Within HSE06, a neutral vacant As site in CdSiAs$_2$ (space group P$\bar{4}$m2) (supercell size: 32 atoms, reference: pure elements) (remark: doubtful: it includes the strain energy of another functional's geometry) is found to have an energy of formation of 1.4 eV.

The (001) surface of AgSn2Bi (space group P21/m) (11.1 Å film) was studied in r2SCAN (remark: doubtful: it includes the strain energy of another functional's geometry), where its surface energy per unit area equals 0.3 J m⁻².

The (010) surface of BeHgZnTe3 (space group Imm2) (6.4 Å film) was studied in HSE06, where its surface energy per unit area equals 0.3 J m⁻².

Within r2SCAN, YNi$_4$Ga$_6$ (space group P$\bar{6}$m2) is found to have a unit-cell parameter a of 6.867 Å and a c-axis lattice parameter of 3.897 Å.

A neutral B-on-As antisite (site 1 of 2) in B$_3$N$_2$As (space group P3m1) (supercell size: 48 atoms, reference: pure elements) was studied in PET-MAD-S 1.6 (machine-learned potential), where its energy of formation equals -2.6 eV.

Ta$_5$Cr (space group Cmmm) was studied in PBEsol+DMFT, where its max. long-lived d moment (PM state) equals 0.338 μB and its maximum instantaneous local moment of a d shell equals 1.952 μB.

SrHOI (space group P6$_3$mc) was studied in MACE-MPA-0 (machine-learned potential) (remark: without LO-TO splitting), where its ω$_{max}$(Γ) equals 3590 cm⁻¹.

Zr replacing Nb (site 1 of 2) in TaNb$_2$WCo$_{12}$ (space group P3m1) (1 in every 6 substituted) was studied in HSE06, where its average DOS within approximately ±0.4 eV of the Fermi level equals 0.439 states/eV per atom.

Within r²SCAN+D3(BJ), a sheet of HfSnS4 (space group P21/m) (2 layers) is found to have an energy of cleavage of 0.3 J m⁻².

F substituting for O (site 8 of 8) in MgSn3Zn4O8 (space group Pm) (1 in 16) was studied in rVV10 (remark: doubtful: it relaxed to a cell whose proportions differ from the given one's by over 8%), where its total spin moment per cell equals 0.611 μB and its maximum site-projected spin moment equals 0.026 μB.

Within r2SCAN, Ta$_2$AuAl (space group P4/mmm) is found to have an average DOS within approximately ±0.2 eV of the Fermi level of 0.506 states/eV per atom and a mean Fermi velocity ⟨v$_F$⟩ of 4.219 10⁵ m/s.

Hf2CrSi2 (space group P4/mbm) was studied in LDA, where its formation energy from the elements equals -0.7 eV per atom.